Na3CeI4Br2 [C2] was studied in r²SCAN+U, where its average net Bader charge per Na atom equals 0.88 e, its average net Bader charge per Ce atom equals 1.92 e, its average net Bader charge per I atom equals -0.74 e and its average net Bader charge per Br atom equals -0.79 e.